Computed values

Formula  Space group  System  Method  Result  observed
Y3Sc  P63/mmc  -  r²SCAN  magnetic moment 0.69 Bohr magnetons per atom  -
YB4 (yttrium tetraboride)  P4/mbm, tetragonal  (2 2 1) surface plane  r²SCAN+rVV10  E_vac − E_F 4.06 eV  YB4 (phase not stated): work function 3.45 eV (1890 K, effective work function, approximate, thermionic emission)
CrTiBr6  P-31c, trigonal  -  r²SCAN+U+rVV10  mean atomic volume 27.8 A^3/atom  -
Bi4Ge3O12 (bismuth orthogermanate)  I-43d, cubic  -  r²SCAN+rVV10  theoretical band gap 4.16 eV  band gap 4.1 eV (eulytite, 298 K, approximate)
Ti6CN3  P21/m  -  r²SCAN  bulk modulus 214 GPa  -
AgCdAlTe3  C2221  -  r²SCAN  mean atomic volume 32.1 A^3/atom  -
HfTiO4  P-1  -  HSE  theoretical E_g (direct) 5.05 eV  -
MgGa2SiN4  Pmn21  neutral N vacancy, N-rich  r²SCAN  formation energy E_f 4.83 eV  -